Computed values

GGA-PBE gives Co2ZrSi2 (I4/mmm) (biaxial ε∥ = -2%, (110) plane) an out-of-plane strain normal to (110) of 1.304 %. GGA-PBEsol predicts that BaSrHf2O6 (P4/mmm) (biaxial ε∥ = -0.8%, (110) plane) has an out-of-plane strain normal to (110) of 0.369 %. GGA-PBE gives VMnP (P4/nmm) (biaxial ε∥ = +2%, (110) plane) an out-of-plane strain normal to (110) of -0.885 %. GGA-PBEsol gives La6CdInC2 (P4/mmm) (biaxial ε∥ = +0.8%, (110) plane) an out-of-plane strain normal to (110) of -0.632 %. GGA-PBEsol predicts that Na3Cl2Br (I4/mmm) (biaxial ε∥ = +1%, (110) plane) has an out-of-plane strain normal to (110) of -0.418 %. GGA-PBEsol gives HfCo4Al8 (I4/mmm) (biaxial ε∥ = +3%, (110) plane) an out-of-plane strain normal to (110) of -1.736 %. GGA-PBEsol gives AgCuIn4 (I422) (biaxial ε∥ = -3%, (110) plane) an out-of-plane strain normal to (110) of 2.857 %. GGA-PBEsol gives MgPd6Au (P4/mmm) (+1.5% biaxial strain in the (110) plane) an out-of-plane strain normal to (110) of -1.333 %. GGA-PBEsol gives Ti4Co5Ni (P4/mmm) (biaxial ε∥ = +0.5%, (110) plane) an out-of-plane strain normal to (110) of -0.406 %. r²SCAN gives LaIrP (I41md) (biaxial ε∥ = -2.25%, (110) plane) an out-of-plane strain normal to (110) of 2.587 %. GGA-PBEsol predicts that MoGeSi (I4mm) (biaxial ε∥ = -2.4%, (110) plane) has an out-of-plane strain normal to (110) of 0.871 %. GGA-PBEsol gives Li2FeNiO4 (I-4m2) (biaxial ε∥ = -1.6%, (110) plane) an out-of-plane strain normal to (110) of 0.929 %. GGA-PBEsol gives VFe3N (P4/mmm) (biaxial ε∥ = -1%, (110) plane) (remark: doubtful) an out-of-plane strain normal to (110) of 0.687 %. GGA-PBEsol gives Ba2RuNbO6 (P4/mmm) (biaxial ε∥ = +3%, (110) plane) an out-of-plane strain normal to (110) of -2.080 %. GGA-PBE predicts that RuIrSi4 (P4/mmm) (biaxial ε∥ = +1%, (110) plane) has an out-of-plane strain normal to (110) of -1.698 %. r²SCAN gives RuIrO4 (P-421m) (biaxial ε∥ = +3%, (110) plane) an out-of-plane strain normal to (110) of -1.411 %. GGA-PBEsol gives anatase TiO2 (I41/amd) (biaxial ε∥ = +0.5%, (110) plane) an out-of-plane strain normal to (110) of -0.546 %. GGA-PBE gives LaCo2GeSi (I4mm) (-0.75% biaxial strain in the (110) plane) an out-of-plane strain normal to (110) of 0.556 %. GGA-PBEsol gives FeNiB2 (I-4m2) (biaxial ε∥ = -3%, (110) plane) an out-of-plane strain normal to (110) of 2.423 %. GGA-PBE gives BaSrTi2O6 (P4/mmm) (biaxial ε∥ = -2%, (110) plane) an out-of-plane strain normal to (110) of 1.200 %. GGA-PBE gives Mn2FeCo (P4mm) (biaxial ε∥ = -0.75%, (110) plane) an out-of-plane strain normal to (110) of 0.502 %. GGA-PBE predicts that Ba2ZrPbO6 (P4/mmm) (biaxial ε∥ = +1%, (110) plane) has an out-of-plane strain normal to (110) of -0.590 %. GGA-PBE predicts that CuAu-ordered GaAlN2 (biaxial ε∥ = -1.5%, (110) plane) has an out-of-plane strain normal to (110) of 1.511 %. DFT-LDA predicts that KMgSb (P4/nmm) (-4.5% biaxial strain in the (110) plane) has an out-of-plane strain normal to (110) of 2.859 %. GGA-PBE predicts that tetragonal YOCl (P4/nmm) (biaxial ε∥ = +3%, (110) plane) has an out-of-plane strain normal to (110) of -1.608 %. DFT-LDA predicts that MoB (I41/amd) (biaxial ε∥ = -1.2%, (110) plane) has an out-of-plane strain normal to (110) of 0.660 %. GGA-PBE predicts that EuPd2Ge2 (P4/nmm) (biaxial ε∥ = -1.5%, (110) plane) has an out-of-plane strain normal to (110) of 2.254 %. GGA-PBEsol predicts that Ba2SnTiO6 (P4/mmm) (biaxial ε∥ = -3%, (110) plane) has an out-of-plane strain normal to (110) of 2.207 %. GGA-PBEsol gives KMgP (P4/nmm) (biaxial ε∥ = -3%, (110) plane) an out-of-plane strain normal to (110) of 1.350 %. GGA-PBE gives L10 TiRh (biaxial ε∥ = -2%, (110) plane) an out-of-plane strain normal to (110) of 2.560 %. GGA-PBE gives CoNiAl2 (P4/mmm) (biaxial ε∥ = -3.6%, (110) plane) an out-of-plane strain normal to (110) of 6.457 %. GGA-PBEsol gives K2HgO2 (I4/mmm) (biaxial ε∥ = -1%, (110) plane) an out-of-plane strain normal to (110) of 0.618 %.